DFT results

Ti2HfGeO8 in No. 6
functional: DD-PBE0
calculated largest spacing between adjacent energy levels near the Fermi level: 5.580 eV
calculated energy gap between occupied and unoccupied states: 5.580 eV

ZrSe2I2 in P-1
functional: PET-OMat-S+D3(BJ) (machine-learned potential)
E_f: -1.08 eV/atom

Zn5Ir6Ge in No. 65, (010) surface plane, 6.4 Å slab
functional: r²SCAN+SOC
work function φ: 4.97 eV

AlIn5N4As2 in No. 156, neutral As vacancy defect (next to 4 In), 36 atoms per supercell
functional: WC
D(E) averaged from about 0.4 eV below to about 0.4 eV above E_F: 0.144 states/eV per atom

AlSr, (11-20) thin film, thickness ~9 Å, Sn replacing the outermost Al atoms
functional: GGA-PBEsol
work function φ: 3.30 eV

Pt5Rh5Nb2 in No. 12
functional: GGA-PBEsol
Debye temperature (elastic): 400.6 K

Bi2CdCa2 in No. 36, (100) surface plane, 9.5 Å slab
functional: DFT-LDA
ionization energy: 4.11 eV

Ni2PdCo3 in No. 156
functional: EAM (force field)
remark: without LO-TO splitting
highest optical phonon frequency at Γ: 306 cm^-1

θ-tantalum mononitride
functional: TPSS
D(E) averaged from about 0.4 eV below to about 0.4 eV above E_F: 0.051 states/eV per atom

Nb7TaP8 in No. 35
functional: HSE
D(E) averaged from about 0.4 eV below to about 0.4 eV above E_F: 0.126 states/eV per atom
Hill-averaged shear modulus G_H: 122.1 GPa
aggregate Young's modulus Y (VRH): 307.1 GPa
isotropic Poisson ratio (VRH): 0.257

TiZrGeSi3 in No. 5, (100) surface plane, 6.5 Å slab
functional: r²SCAN
mean nearest-neighbour distance: 2.534 Å
height difference between the highest and lowest nuclei in the film: 4.748 Å
minimum nearest-neighbour distance: 2.417 Å

WZ indium(III) phosphide, substitutional Cu on the In site, 1 in every 24 substituted
functional: r²SCAN
lattice constant a: 4.145 Å
c-axis length: 6.812 Å
mean distance between the dopant and its 4 nearest neighbours: 2.310 Å
volume change per atom: -1.579 %

ZrTe2 (zirconium(IV) telluride) in No. 166
functional: rVV10
atomic volume: 32.4 A^3/atom

BiSeI (bismuth selenide iodide) in No. 62
functional: WC
CBM effective mass: 0.30 m0

SbP (antimony monophosphide) in No. 160, neutral Sb vacancy defect, Sb-rich environment, 32 atoms per supercell
functional: r²SCAN+D3(BJ)-ATM
remark: doubtful
E_form: 1.80 eV

Ag8Ni in No. 139, substitutional Au on the Ag site (next to 10 Ag and 2 Ni), 1 in every 24 substituted
functional: HSE
D(E) averaged from about 0.4 eV below to about 0.4 eV above E_F: 0.229 states/eV per atom